Calculated properties

[r2SCAN linear response] orthorhombic Mn4Fe2BeSi2 (space group Amm2, no. 38), transition: Curie: Curie-Weiss temperature from linear response = 1271 K
[r2SCAN linear response] monoclinic NaCrTcO4 (space group Pm, no. 6), transition: Curie: Curie-Weiss temperature from linear response = -644 K
[r2SCAN linear response] monoclinic potassium dithioferrate (KFeS2) (space group P21/c, no. 14), transition: Néel: Curie-Weiss temperature from linear response = -1805 K, magnon bandwidth from linear-response theory = 218 meV, magnon velocity vm calculated by the linear-response method = 83.1 km s⁻¹
[the spins' linear response (PBE+U, then mean field)] tetragonal europium arsenate (EuAsO4) (space group I41/amd, no. 141), transition: Curie: Curie-Weiss temperature from linear response = 0.0 K
[r2SCAN linear response] Mn2SnS4 (space group Cmmm), transition: Néel: Curie-Weiss temperature from linear response = -335 K, magnon bandwidth from linear-response theory = 29 meV, magnon velocity vm calculated by the linear-response method = 12.8 km s⁻¹
[PBE+U linear response] tetragonal W2MoO6 (space group P42/mnm, no. 136), transition: Curie: Curie-Weiss temperature from linear response = 376 K, magnon bandwidth from linear-response theory = 366 meV
[PBE linear response] cubic MnNi4In (space group F-43m, no. 216), transition: Curie: Curie-Weiss temperature from linear response = 730 K, magnon bandwidth from linear-response theory = 91 meV
[r2SCAN linear response] CuPdO2 (space group I4122), transition: Néel: Curie-Weiss temperature from linear response = -143 K
[r2SCAN linear response] trigonal vanadium(II) fluoride (VF2) (space group P-31m, no. 162), transition: Curie: Curie-Weiss temperature from linear response = -323 K; vs expt.: VF2 (tetragonal, P42/mnm): Curie-Weiss temperature = -80 K
[r2SCAN linear response] rhombohedral RbAgPd2F6 (space group R32, no. 155), transition: Néel: Curie-Weiss temperature from linear response = -848 K, magnon bandwidth from linear-response theory = 286 meV, magnon velocity vm calculated by the linear-response method = 107.6 km s⁻¹
[r2SCAN linear response] triclinic Mn(NH3)S (space group P-1, no. 2), transition: Néel: Curie-Weiss temperature from linear response = -1289 K
[r2SCAN linear response] LiCrV3O5 (space group P21/m), transition: Néel: Curie-Weiss temperature from linear response = -1413 K
[r2SCAN linear response] tetragonal Rb2NiPdF6 (space group P4/mmm, no. 123): Curie-Weiss temperature from linear response = -626 K
[r2SCAN linear response] MnPdF4 (space group Cmmm), transition: Curie: Curie-Weiss temperature from linear response = -242 K, magnon bandwidth from linear-response theory = 132 meV
[r2SCAN linear response] tetragonal Cs4MnPF3 (space group P4/nmm, no. 129), transition: Néel: Curie-Weiss temperature from linear response = -2106 K, magnon bandwidth from linear-response theory = 126 meV
[r2SCAN linear response] KMn4AsS3 (space group Amm2), transition: Néel: Curie-Weiss temperature from linear response = -2711 K, magnon bandwidth from linear-response theory = 174 meV, magnon velocity vm calculated by the linear-response method = 46.3 km s⁻¹